We ran ωB97M-V//ωB97X-D3(BJ) on gaseous CuCp(CNMe) (name: (cyclopentadienyl)(methyl isocyanide)copper) (remark: not checked against measurements; the ion is at best metastable; a dipole-bound anion wouldn't show in this basis) and found that its adiabatic electron affinity is -0.06 eV.

We ran ωB97M-V//ωB97X-D3(BJ) on gaseous BCl (name: boron monochloride) (remark: not checked against measurements; more diffuse functions might bind the anion more; the ion is at best metastable) and found that its adiabatic electron affinity is -0.13 eV and its vertical electron detachment energy of the anion is 0.09 eV.

We ran PBE0-D3(BJ)//ωB97X-D3(BJ) on gaseous CHF3 (name: trifluoromethane) (remark: not checked against measurements; the ion is at best metastable) and found that its AEA to a weakly bound anionic complex of fragments is -0.86 eV and its VDE of the anionic complex of weakly interacting fragments is 3.39 eV.

When gaseous SiH2Me (name: dihydrido(methyl)silicon) is calculated with B2GP-PLYP-D3(BJ)//ωB97X-D3(BJ), the adiabatic electron affinity is 0.99 eV.

We ran PBE0-D3(BJ)//ωB97X-D3(BJ) on gaseous Co(allyl) (name: (allyl)cobalt) (remark: not checked against measurements; a ground state's spin is unsure) and found that its adiabatic electron affinity is 0.78 eV and its vertical electron detachment energy of the anion is 0.89 eV.

We ran CCSD(T)//ωB97X-D3(BJ) on gaseous SeMe(NHMe) (name: methyl(methylamido)selenium) (remark: not checked against measurements; the ion is at best metastable) and found that its AEA to a weakly bound anionic complex of fragments is -0.06 eV and its VDE of the anionic complex of weakly interacting fragments is 2.20 eV.

We ran ωB97M-V//ωB97X-D3(BJ) on gaseous Rh(hfac) (name: (hexafluoroacetylacetonato)rhodium) (remark: not checked against measurements; a ground state's spin is unsure; spin-contaminated) and found that its adiabatic electron affinity is 1.54 eV.

We ran PBE0-D3(BJ)//ωB97X-D3(BJ) on gaseous SeCl2 (name: selenium dichloride) (remark: this method's mean absolute error is over its lab check's limit) and found that its adiabatic electron affinity is 2.47 eV.

When gaseous Y(MeCp) (name: (methylcyclopentadienyl)yttrium) is calculated with B2GP-PLYP-D3(BJ)//ωB97X-D3(BJ) (remark: not checked against measurements; a ground state's spin is unsure; spin-contaminated), the adiabatic electron affinity is 0.28 eV.

When gaseous SiFBr3 (name: tribromofluorosilane) is calculated with r2SCAN-D4//ωB97X-D3(BJ) (remark: not checked against measurements), the adiabatic electron affinity is 1.25 eV and the vertical electron detachment energy of the anion is 2.90 eV.

When gaseous CH2NHMe (name: methylaminomethyl radical) is calculated with CCSD(T)//ωB97X-D3(BJ) (remark: more diffuse functions might bind the anion more; the ion is at best metastable), the adiabatic electron affinity is -0.41 eV.

When gaseous CF3CF2CH3 (name: 1,1,1,2,2-pentafluoropropane) is calculated with r2SCAN-D4//ωB97X-D3(BJ) (remark: not checked against measurements; the ion is at best metastable), the adiabatic electron affinity (anion strongly elongated) is -0.66 eV and the vertical photodetachment energy of the anion (markedly stretched structure) is 2.27 eV.

When gaseous CoH2F (name: fluorodihydridocobalt) is calculated with ωB97M-V//ωB97X-D3(BJ) (remark: not checked against measurements; a ground state's spin is unsure; a species has a lower, rearranged form; a structure keeps a stray imaginary mode), the adiabatic electron affinity is 3.14 eV.

We ran B2GP-PLYP-D3(BJ)//ωB97X-D3(BJ) on gaseous Zr(NMe2)(OH)2 (name: (dimethylamido)dihydroxozirconium) (remark: not checked against measurements; more diffuse functions might bind the anion more) and found that its adiabatic electron affinity is 0.27 eV and its vertical electron detachment energy of the anion is 0.29 eV.

When gaseous CH2ClCH2Cl (name: 1,2-dichloroethane) is calculated with PBE0-D3(BJ)//ωB97X-D3(BJ) (remark: not checked against measurements), the AEA to a weakly bound anionic complex of fragments is 0.55 eV and the VDE of the anionic complex of weakly interacting fragments is 3.33 eV.

When gaseous AlCpH2 (name: (cyclopentadienyl)dihydridoaluminium) is calculated with B2GP-PLYP-D3(BJ)//ωB97X-D3(BJ) (remark: not checked against measurements; the ion is at best metastable), the adiabatic EA (anion rearranges during geometry optimization) is 0.16 eV and the E(neutral) − E(anion) at the rearranged anion geometry is 1.18 eV.